Formula	Method	Remark	Standard deviation of the defect transition level between charge states -1 and -2 across sites neighbouring voids [eV]
(O2)_i in a-InZnO (In:Zn = 1:5)	HSE06	a learned potential made the glass; not checked against measurements, and a related check on crystals missed	0.47